diamond-structure Si (Fd-3m) in which Al replaces 0.781% of the atoms (N_Al = 3.9×10²⁰ cm⁻³), periodically repeated neutral dopants, lattice constants fixed at the undoped r2SCAN values, no SOC by r2SCAN (remark: the same calculation in HSE06 missed its lab check) => calculated dopant-induced band-gap change ΔEg between host-derived band edges -0.054 eV
Ge (Fd-3m) with Te on 3.12% of the Ge sites (1.4×10²¹ cm⁻³), periodic array of neutral dopants, at the undoped r2SCAN lattice, no spin-orbit coupling, conduction band edge taken at L by TASK on r²SCAN geometries (remark: the same calculation in HSE06 missed its lab check; the band edge that is followed isn't the host's outermost in this method) => calculated dopant-induced band-gap change ΔEg between host-derived band edges -0.015 eV
Ge-doped InP (F-43m, 6.25% of P sites substituted, 1.2×10²¹ cm⁻³), periodic doping, neutral charge state, lattice vectors held at pristine r2SCAN+rVV10 values, SOC off by HSE06 on r²SCAN geometries (remark: this method missed its lab check) => calculated dopant-induced band-gap change ΔEg between host-derived band edges -0.170 eV
tetragonal SnO₂ (P42/mnm) with 4.17% of the Sn atoms replaced by Hf (1.1×10²¹ cm⁻³), periodically repeated neutral dopants, lattice constants fixed at the undoped r2SCAN values, no SOC by LAK on r²SCAN geometries (remark: the same calculation in HSE06 missed its lab check) => calculated dopant-induced band-gap change ΔEg between host-derived band edges 0.149 eV
I-doped ZnO (P63mc, 2.78% of O sites substituted, 1.2×10²¹ cm⁻³), periodically repeated neutral dopants, lattice constants fixed at the undoped r2SCAN values, no SOC by r2SCAN (remark: the same calculation in HSE06 missed its lab check) => calculated dopant-induced band-gap change ΔEg between host-derived band edges 0.007 eV
4H-SiC (P63mc) with As on 2.78% of the Si sites (1.3×10²¹ cm⁻³), periodic array of neutral dopants, site beside 4 C (quasi-cubic), at the undoped r2SCAN lattice, site symmetry 3m, no spin-orbit coupling by TASK on r²SCAN geometries (remark: the same calculation in HSE06 missed its lab check; another form is close in energy, and other methods may prefer it) => calculated dopant-induced band-gap change ΔEg between host-derived band edges -0.055 eV
diamond:B (Fd-3m host, 1.56% B occupancy of the C sites, 2.8×10²¹ dopants per cm³), periodically repeated neutral dopants, lattice constants fixed at the undoped r2SCAN values, no SOC by TASK on r²SCAN geometries (remark: the same calculation in HSE06 missed its lab check) => calculated dopant-induced band-gap change ΔEg between host-derived band edges -0.119 eV
F-43m SiGe host with carbon incorporated at 3.12% of the silicon lattice positions (7.3×10²⁰ cm⁻³), ordered-alloy model without spin-orbit coupling, periodic arrangement of neutral dopant atoms, undoped bulk r2SCAN cell dimensions by LAK on r²SCAN geometries (remark: the same calculation in HSE06 missed its lab check; other states lie between the host-like edges) => calculated dopant-induced band-gap change ΔEg between host-derived band edges -0.008 eV
Ia-3 phase of In₂O₃ with lutetium incorporated at 3.12% of its indium sites (9.5×10²⁰ dopants per cm³), neutral dopants periodically arranged on sites of symmetry 2 with 6-fold oxygen coordination, undoped lattice constants from r2SCAN, SOC omitted by TASK on r²SCAN geometries (remark: the same calculation in HSE06 missed its lab check; another form is close in energy, and other methods may prefer it) => calculated dopant-induced band-gap change ΔEg between host-derived band edges 0.096 eV
GaN (P63mc) with S on 2.78% of the N sites (1.2×10²¹ cm⁻³), periodic array of neutral dopants, at the undoped r2SCAN lattice, no spin-orbit coupling by r2SCAN (remark: the same calculation in HSE06 missed its lab check) => calculated dopant-induced band-gap change ΔEg between host-derived band edges 0.025 eV
silicon (space group Fd-3m) with a substitutional lead concentration of 1.5×10²¹ atoms/cm³ (3.12 at.%), periodically repeated neutral dopants, lattice constants fixed at the undoped r2SCAN values, no SOC by HSE06 on r²SCAN geometries (remark: this method missed its lab check; other states lie between the host-like edges) => calculated dopant-induced band-gap change ΔEg between host-derived band edges -0.136 eV
2H-MoS2 (P63/mmc) with Ta on 4.17% of the Mo sites (7.7×10²⁰ cm⁻³), bulk layered crystal, periodic array of neutral dopants, at the undoped r2SCAN+rVV10 lattice, no spin-orbit coupling by LAK on r²SCAN+rVV10 geometries (remark: the same calculation in HSE06 missed its lab check) => calculated dopant-induced band-gap change ΔEg between host-derived band edges -0.044 eV
Te-substituted GaN (P63mc, N-site dopant fraction 1.39%, dopant density 6.1×10²⁰ cm⁻³), periodically repeated neutral dopants, lattice constants fixed at the undoped r2SCAN values, no SOC by TASK on r²SCAN geometries (remark: the same calculation in HSE06 missed its lab check) => calculated dopant-induced band-gap change ΔEg between host-derived band edges -0.077 eV
InGaZnO₄:Si (R3m, 25% substitution on the In site, [Si] = 3.1×10²¹ cm⁻³), crystal with separate Ga and Zn layers, neutral dopants in a periodic supercell, undoped r2SCAN lattice parameters, without SOC by HSE06 on r²SCAN geometries (remark: this method missed its lab check) => calculated dopant-induced band-gap change ΔEg between host-derived band edges -0.575 eV
B-doped β-Ga₂O₃ (C2/m, 4.17% of Ga sites substituted, 1.6×10²¹ cm⁻³), neutral impurity under periodic boundary conditions, site surrounded by 4 O, site-symmetry group m (Cs), cell held at the undoped r2SCAN lattice, without spin-orbit coupling by HSE06 on r²SCAN geometries (remark: this method missed its lab check; another form is close in energy, and other methods may prefer it; other states lie between the host-like edges) => calculated dopant-induced band-gap change ΔEg between host-derived band edges -0.002 eV
F-43m GaAs host with sulfur incorporated at 3.12% of the arsenic lattice positions (6.9×10²⁰ cm⁻³), periodically repeated neutral dopants, lattice constants fixed at the undoped r2SCAN values, no SOC by HSE06 on r²SCAN geometries (remark: this method missed its lab check) => calculated dopant-induced band-gap change ΔEg between host-derived band edges -0.107 eV
Ca-doped ZnO (P63mc, 6.25% of Zn sites substituted, 2.6×10²¹ cm⁻³), periodically repeated neutral dopants, lattice constants fixed at the undoped r2SCAN values, no SOC by r2SCAN (remark: the same calculation in HSE06 missed its lab check) => calculated dopant-induced band-gap change ΔEg between host-derived band edges 0.169 eV
InP (F-43m) with Si on 6.25% of the P sites (1.2×10²¹ cm⁻³), periodic array of neutral dopants, at the undoped r2SCAN+rVV10 lattice, no spin-orbit coupling by HSE06 on r²SCAN geometries (remark: this method missed its lab check) => calculated dopant-induced band-gap change ΔEg between host-derived band edges -0.091 eV
bulk Si (Fd-3m) containing Pb_Si defects at a site fraction of 1.56% (7.7×10²⁰ cm⁻³), neutral dopants arranged periodically, fixed undoped r2SCAN cell, without spin-orbit interaction by TASK on r²SCAN geometries (remark: the same calculation in HSE06 missed its lab check) => calculated dopant-induced band-gap change ΔEg between host-derived band edges -0.082 eV
F-43m InAs host with zinc incorporated at 3.7% of the indium lattice positions (6.6×10²⁰ cm⁻³), periodic doping, neutral charge state, lattice vectors held at pristine r2SCAN+rVV10 values, SOC off by r2SCAN (remark: the same calculation in HSE06 missed its lab check) => calculated dopant-induced band-gap change ΔEg between host-derived band edges 0.005 eV
1.5×10²¹ cm⁻³ Sn-doped Si₃Ge (P-4m2 host, Si-site dopant fraction 4.17%), ordered alloy, periodic array of neutral dopants, site beside 2 Si and 2 Ge, at the undoped r2SCAN lattice, site symmetry mm2, no spin-orbit coupling by HSE06 on r²SCAN geometries (remark: this method missed its lab check; another form is close in energy, and other methods may prefer it) => calculated dopant-induced band-gap change ΔEg between host-derived band edges -0.073 eV
3C-SiC (F-43m) with As on 3.12% of the C sites (1.5×10²¹ cm⁻³), periodic array of neutral dopants, at the undoped r2SCAN lattice, no spin-orbit coupling by r2SCAN (remark: the same calculation in HSE06 missed its lab check) => calculated dopant-induced band-gap change ΔEg between host-derived band edges -0.157 eV
diamond-structure Ge (Fd-3m) in which Te replaces 1.85% of the atoms (N_Te = 8.1×10²⁰ cm⁻³), neutral dopants in a periodic supercell, undoped r2SCAN lattice parameters, without SOC, CBM taken at L by r2SCAN (remark: the same calculation in HSE06 missed its lab check; the band edge that is followed isn't the host's outermost in this method) => calculated dopant-induced band-gap change ΔEg between host-derived band edges -0.052 eV
ZnO (P63mc) with Al on 6.25% of the Zn sites (2.6×10²¹ cm⁻³), periodic array of neutral dopants, at the undoped r2SCAN lattice, no spin-orbit coupling by TASK on r²SCAN geometries (remark: the same calculation in HSE06 missed its lab check) => calculated dopant-induced band-gap change ΔEg between host-derived band edges -0.151 eV